Simulation summary

diamond cubic Si (Fd-3m, cubic), Ir at an interstitial site (Ir<sub>i</sub>), minimum-energy configuration at every charge state; DFT-HSE06; relaxation volume for q = -1, E<sub>F</sub> at the VBM: 8.1 Å^3; relaxation volume in charge state -1 with the Fermi level at the conduction band minimum: 11.0 Å^3; linear strain dependence of the formation energy under in-plane biaxial tension on (001), defect charge -1, Fermi level pinned at the valence band edge: -62 meV/%; dE^f/dε under [110] uniaxial tension, charge state -1, E<sub>F</sub> = E<sub>V</sub>: -29 meV/%
the gas-phase reaction Nb(NtBu)(NEt2)3 → Nb(NtBu)(NEt2)2 + NEt2; ωB97M-V//PBE0-D3(BJ) (remark: not checked against measurements); bond strength as the dissociation enthalpy at T = 298 K: 344.3 kJ mol⁻¹; reaction Gibbs energy, Δ<sub>r</sub>G, at T = 298 K and p = 1 bar: 281 kJ mol⁻¹; reaction Gibbs energy, Δ<sub>r</sub>G, at T = 500 K and p = 1 bar: 237 kJ mol⁻¹; reaction Gibbs energy, Δ<sub>r</sub>G, at T = 700 K and p = 1 bar: 192 kJ mol⁻¹
monoclinic indium gallium zinc oxide (InGaZnO<sub>4</sub>) (P2/m, monoclinic), N–vacancy defect pair (NO–VO), ordered cations, at the O sites with nearest neighbours 2 Ga + 2 Zn (d<sub>avg</sub> = 1.99 Å) and 2 Ga + 2 Zn (d<sub>avg</sub> = 1.99 Å), spin moment 1 μB in the +2 charge state and 0 μB in the +1 charge state, with the +2 state in a metastable geometry; DFT-r2SCAN (remark: the pair isn't bound at some charges; one charge would lose its carrier to a band; this method missed its lab check); charge-state transition level (1+/2+) referenced to the VBM: -0.15 eV; charge-state transition level (1+/2+) under the CBM: 1.94 eV
aqueous oxidation of the Si-Si bond of Si(SiH3)F2-SiH3 (a cluster model of silicon) by H2O2 with F⁻, 3 more explicit waters, c(etchant) = 1 mol/L, etchant preassembled, oxidation in multiple steps; PBE0-D3(BJ)/SMD//B3LYP-D4 (remark: this method missed its lab check); activation free energy at 25 °C (largest rise from the reactants or any earlier minimum, on or off the pathway): 34.2 kJ mol⁻¹; log10(k<sub>Eyring</sub>/s⁻¹) per bond at 25 °C with 1 mol/L pre-associated etchant: 6.8
the aqueous equilibrium C3H6O3 ⇌ C3H5O3⁻ + H⁺, ligand, in any protonation state: L-lactate; ωB97M-V/SMD//B3LYP-D4 with no outer waters and a literature proton hydration energy (remark: this method missed its lab check; the method's mean absolute error on like measurements is 3.0 log units); dissociation constant (pKa, 25 °C): 3.8; ΔG°_rxn(25 °C): 21.7 kJ mol⁻¹
chlorinated monoclinic HfO2(-111), with 9.2 Cl per nm², reaction Hf(C2H5)* + Cl* + C2H6(g) → Hf(C2H5)2* + HCl(g) at a top Hf atom (originally bonded to 4 O and 3 Cl), 1.31 nm² cell; RPBE//r2SCAN+rVV10 (remark: not checked against measurements; includes the strain of a crowded layer; may include a rearrangement of the surface); ΔE of ligand uptake: 2.11 eV
amorphous-Al<sub>2</sub>O<sub>3</sub>/β-Ga<sub>2</sub>O<sub>3</sub>(-201) stack, O vacancy (charge 0; 5.4 Å into the amorphous Al2O3 from the interface; nearest its centre are Al at 1.6 Å, Al at 1.6 Å and Al at 2.3 Å) in a stack; PBEsol on HSE06 geometries (remark: atoms' shifts narrowly missed their lab check; one small model of the interface; the glass has partly ordered); defect-induced Al 2p XPS binding energy shift in the initial-state approximation for the one atom of the lower-valued of 2 types located 1.6 Å from the center of the defect: -0.64 eV; defect-induced chemical shift of the aluminum 2p binding energy (initial state, one atom, higher-valued of 2 environments at 1.6 Å from the defect centre): -0.47 eV; initial-state contribution to the defect-induced Al 2p binding-energy shift of an atom 2.3 Å from the defect's center: -0.35 eV; initial-state contribution to the defect-induced O 1s binding-energy shift of an atom 2.3 Å from the defect's center: -0.42 eV; initial-state contribution to the defect-induced O 1s binding-energy shift of an atom 2.6 Å from the defect's center: -0.08 eV; initial-state contribution to the defect-induced O 1s binding-energy shift of an atom 2.7 Å from the defect's center: -0.09 eV
beta-Si3N4 (P63/m), B on Si's site, charge 0, spin 1/2, about Cs symmetry, nucleus: Si with 4 N at 1.73 to 1.75 Å, 4.13 Å from the atom with the most spin, mean of 2 alike; r2SCAN on HSE06 geometries (remark: the isotropic part lacks core polarization); A<sub>iso</sub>(²⁹Si): 1.75 MHz; b(²⁹Si) (A∥ = a + 2b): -0.19 MHz